Simulation summary

- monoclinic hafnium(IV) oxide (#14), Y-Li pair (Y_Hf–Liᵢ), charge -1, spin 1/2, about C1 symmetry, nucleus: Hf with 7 O at 2.08 to 2.26 Å, 3.21 Å from the atom with the most spin: PBEsol on HSE06 geometries (remark: hardly checked against measurements for such a metal; this charge is never the stable one; the orbital term is left out, and may be large; the isotropic part lacks core polarization) isotropic ¹⁷⁷Hf hyperfine coupling a -8.85 MHz, axial ¹⁷⁷Hf hyperfine coupling b (A∥ = a + 2b) 5.39 MHz
- HfZrO4 (Pc), N on O's site next to W on Hf's site, polar orthorhombic phase, Hf and Zr in alternate (001) planes, charge -1, spin 1, on the O site with 2 Hf and 2 Zr at a mean 2.19 Å, about C1 symmetry, nucleus: Hf with 6 O at 2.06 to 2.24 Å and 1 N at 2.19 Å, 3.42 Å from the atom with the most spin: r2SCAN on HSE06 geometries (remark: hardly checked against measurements for such a metal; the isotropic part lacks core polarization) isotropic ¹⁷⁷Hf hyperfine coupling a 13.2 MHz, axial ¹⁷⁷Hf hyperfine coupling b (A∥ = a + 2b) 0.48 MHz